Simulation summary

* alpha-tin monoselenide (Pnma, No. 62), -1.6% strain applied along the [100] axis: rVV10 (remark: without LO-TO splitting) ω_max(Γ) 177 1/cm